Computed values

## a-InGaZnO4, Zn atom (with a share of the trapped electrons; neighbours O at 1.91, 2.04 and 2.12 Å; nearest metal In at 2.48 Å; 2.24 Å from the defect) at interstitial H (charge -1; as a hydroxyl; nearest metals Zn at 2.2 Å, Zn at 2.4 Å, In at 2.8 Å, Ga at 2.9 Å and Zn at 3.1 Å)
LAK ΔSCF on r2SCAN geometries results
remark: not checked against measurements; a learned potential made the glass; metals trap two of the electrons, and in HSE06 such forms are almost never as stable as charge +1; includes a lasting rearrangement of the glass; without the cell's charged background, about 0.2 eV higher per unit of positive charge
Zn 2p core-level binding energy shift relative to the Zn average in the defect-free film: -0.07 eV